First-principles data

Within harmonic transition-state theory on r2SCAN+rVV10//rev-vdW-DF2, the SiH4* → SiH3* + H* elementary reaction on Si-terminated MnP-type RhSi ((011) facet, axes b < a < c) with an Cl precoverage of 8.8 per nm² (in-plane cell area 1.58 nm²) (remark: the same calculation in rev-vdW-DF2 missed its lab check on clean surfaces' barriers; any barrier to entering the layer is left out; the saddle is mainly another motion than the bond's breaking) is found to have a log10 of the reactive sticking coefficient at 300 °C, neglecting site blocking by the layer of -4.2.

anatase TiO2 with 4 V for Ti and 1 Ti vacancy in 16 formula units (lowest arrangement found, stress-free, space group C2) was studied in PBEsol (remark: not checked against measurements), where its lowest Γ-point optical phonon frequency (47-atom cell, no LO-TO splitting) equals 39 cm⁻¹ and its Gamma-point frequency of the top optical branch (47-atom cell, nonanalytic term omitted) equals 1000 cm⁻¹.

Within BEEF-vdW on rescaled rev-vdW-DF2 geometries, interstitial nitrogen beneath the stepped Ru(10-15) surface (1.0 N atoms/nm², lowest-energy site 2.15–4.3 Å below the surface) (remark: the same calculation in rev-vdW-DF2 missed its lab check on pure metals) is found to have a reaction energy ΔE for NH3(g) → absorbed N + 3/2 H2(g) (ΔE < 0 exothermic) of 2.70 eV and an energy difference ΔE with respect to N at the surface adsorption site of 3.00 eV.

Within RPBE ΔSCF on r2SCAN+rVV10 geometries, a C atom (in C11H10Co2O5; bonded to O and Co, and to 4 W of the surface) of the adsorbed product of the step CCTBA → CO* + C11H10Co2O5* (CCTBA dissociates at its Co-C bond) on bare W(110) (coverage 0.88 per nm²) (remark: not checked against measurements; the product may have lower forms) is found to have a core-level C 1s binding-energy shift (relative to C bonded to O and Co in gaseous CCTBA, a mean over 6 such atoms, after adding the adsorbate-free surface's work function) of -3.65 eV.

a 5-atom Pt cluster on monolayer MoTe2 (lowest heaped or upright form) was studied in r2SCAN+rVV10, where its shortest Pt-Pt distance in the cluster equals 2.55 Å, its min. distance to a surface tellurium atom equals 2.52 Å, its cluster net charge from Bader analysis equals -1.59 e, its cluster-projected net spin moment, Hirshfeld scheme equals 0.0 μB and its adhesion energy of the cluster to the support, without cluster relaxation energy (positive = attractive) equals 8.23 eV.

N(CH3)2* → CH3NCH2* + H* on the Si-terminated Mo5Si3(110) surface was studied in optB88-vdW//rev-vdW-DF2 (remark: the same calculation in rev-vdW-DF2 missed its lab check), where its barrier height from the adsorbed reactant to the transition state equals 1.58 eV.

gas-phase ligand exchange between NiCl2 and GeH4 to form NiHCl and GeH3Cl was studied in PW6B95-D3(BJ)//ωB97X-D3(BJ) (remark: not checked against measurements), where its molar reaction enthalpy ΔrH at T = 298 K equals 82.1 kJ mol⁻¹.

Within r2SCAN on HSE06 geometries, the S-vacancy pair (S(N)–V(N)) in aluminium nitride (charge -1, spin 1/2, about C1 symmetry, nucleus: N with 4 Al at 1.86 to 1.97 Å, 1.97 Å from the atom with the most spin) (remark: in a test radical the isotropic part was over 25% off the all-electron value) is found to have an isotropic ¹⁴N hfcc of 32.6 MHz and a dipolar hyperfine coupling T of ¹⁴N (A∥ = A_iso + 2T) of 2.53 MHz.